Calculated properties

1. monoclinic BCW4 [P2/c], (100) biaxial strain, ε∥ = +1.5%, ε⊥ = 0: r2SCAN meta-GGA mean density of states in a window of roughly ±0.4 eV centred on EF 0.433 states/eV per atom, ΔE vs. the undeformed cell 12.29 meV atom⁻¹, average in-plane normal stress (+ tensile, − compressive) 10.11 GPa
2. Ni2AuBi [F-43m]: r2SCAN meta-GGA ΔHf 0.4 eV per atom
3. tetragonal AuNb [P4/mmm]: r2SCAN meta-GGA volume 17 Å³ per atom
4. LaYGeN2O2 [P3m1]: r2SCAN meta-GGA ΔHf -2.0 eV per atom
5. tetragonal CGa2LaOs2 [P4/mmm]: HSE06 hybrid DFT computed electronic band gap 0.0 eV
6. trigonal Ga2In5N8Sc [P3m1]: DFT-LDA computed minimum direct band gap 0.446 eV
7. CoNi12Cu3 [P4/mmm]: r2SCAN meta-GGA net magnetic moment μ 0.6 Bohr magnetons per atom
8. tetragonal AgGdOSe [P4/nmm], in the LaAgOSe lattice: HSE06 hybrid DFT net magnetic moment μ 1.8 Bohr magnetons per atom